Simulation summary

formula; symmetry; case; theory; remark; result
InGaZnO4; P2/m; Al on Zn's site next to interstitial O, Ga and Zn ordered in rows, charge +1, C1 symmetry, local vibrational mode: the 3rd highest of 4; r2SCAN; "its lab check passed, but had no case like this; may lie within the host's longitudinal optical band"; harmonic ¹⁶O → ¹⁸O isotope shift for the defect O atom -5.9 cm^-1
diamond cubic Si; Fd-3m; interstitial H next to interstitial O, charge -1, Cs symmetry, local vibrational mode: the highest of 5, mainly a stretch of Si-H; r2SCAN; -; "harmonic frequency shift on replacing the defect's hydrogen with deuterium -391.8 cm^-1; harmonic isotopic frequency ratio ω_H/ωD (D substituted for the H atom of the defect) 1.397; isotopic shift Δν in the harmonic approximation (³⁰Si relative to ²⁸Si at a site 1.63 Å from the H of the defect) -1.0 cm^-1"